First-principles data

Zr3VTe8 [R-3m], sheet, 1 layer by r2SCAN+D3(BJ) => work function 5.3 eV
GeHf4Sn [P4/mcc] by r2SCAN+D3(BJ)-ATM => average DOS within approximately ±0.4 eV of the Fermi level 0.406 states/eV per atom
CdS2Se2Zn3 [Pm], Mg_Zn defect (site 2 of 3), 1-in-12 replacement by TM => calculated widest band gap in the vicinity of the Fermi level 1.589 eV, calculated occupied-unoccupied gap 1.589 eV
CrF6La [Fm-3m], (001) slab, 4.2 Å slab by PBEsol+U => E_vac − E_CBM 4.0 eV
AlIrMgZr [F-43m], (110) slab, 11.3 Å slab by vdW-DF3-opt1 (remark: doubtful: it includes the strain energy of another functional's geometry) => specific surface energy 1.8 J/m^2
IrMgTaZn [F-43m], (110) slab, 4.4 Å slab by DFT (r2SCAN) => specific surface energy 1.7 J/m^2
Bi2La2PSc2 [I4/mmm], V_La[0] defect, 35 atoms per supercell, pure elements as reference by optPBE-vdW (remark: doubtful: it includes the strain energy of another functional's geometry) => E_form 1.8 eV
Ca2Ir3RhSn4 [P-4m2], V_Sn[0] defect (site 2 of 3), 30 atoms per supercell, pure elements as reference by DFT-PBEsol => E_form 2.6 eV
Co5Rh3Ru4 [P3m1] by BEEF-vdW => average DOS within approximately ±0.4 eV of the Fermi level 1.227 states/eV per atom, spin polarization near the Fermi level -5.74 %, largest on-site spin moment 1.774 Bohr magnetons
A15 SiW3, V_W[0] defect, 32-atom cell, Si-rich growth conditions by DFT (r2SCAN) => E_form 1.7 eV
GeTe (germanium telluride), V_Ge[0] defect in a sheet, 32 atoms per supercell by DFT-PBEsol (remark: doubtful) => work function 5.0 eV
AlAsGa6Sb6 [R3m], V_Sb[0] defect (site 1 of 6), 42 atoms per supercell by DFT-PBEsol => average DOS within approximately ±0.4 eV of the Fermi level 0.178 states/eV per atom
TiCoPtAl [I-4m2], neutral Pt vacancy, 32-atom cell, from the pure elements by DFT-PBEsol => E_form 2.8 eV
Bi3InSb2Te9 [Cm], isolated sheet, 2-layer-thick film by r2SCAN+D3(BJ) (remark: doubtful) => E_vac − E_CBM 4.7 eV
D022-Ni3Ti, (100) slab, 3.5 Å slab by TM => work function 4.3 eV
Pt5Ag4 [I4/mmm] by hybrid DFT (HSE06) => average DOS within approximately ±0.2 eV of the Fermi level 0.344 states/eV per atom
SiTaTe [P4/nmm], isolated sheet, 2-layer-thick film by r2SCAN+D3(BJ) => cleavage energy Ecl 0.6 J/m^2
CsK2O4Os [I-4m2], (100) slab, 16.0 Å slab by DFT (r2SCAN) (remark: doubtful: the gap is so narrow that the bands may be crossed or inverted) => calculated bandgap energy 0.1 eV
SSe3Sn2 [P3m1] by HSE06+D3(BJ) => calculated widest band gap in the vicinity of the Fermi level 1.252 eV, calculated occupied-unoccupied gap 1.252 eV
HfGa2-type Al2Ti, Pd_Al defect (next to 8 Al and 4 Ti), 1-in-16 replacement by DFT-PBEsol => substitution energy -0.8 eV
B4MoTa3W4 [Amm2] by HSE12s+SOC (remark: doubtful: it includes the strain energy of another functional's geometry) => ΔE_mix vs. P4/mbm TaWB and P4/mbm MoWB -10.69 meV/atom
YSeF [P63/mmc] by DFT (r2SCAN) => lattice parameter a 3.978 angstrom, length of lattice vector c 8.009 angstrom
B2NiRh3 [C2/m], (100) slab, 16.4 Å slab by N12 => average DOS within approximately ±0.2 eV of the Fermi level 0.793 states/eV per atom
AsSb4Te7 [P-3m1] by HSE06+D3(BJ) => average DOS within approximately ±0.4 eV of the Fermi level 0.332 states/eV per atom